Al3GaN3As (Cm, monoclinic) was studied in HSE06 hybrid DFT, where its E_mix (ref. Ga4N3As and Al4N3As, both Cm) equals -28.89 meV atom⁻¹.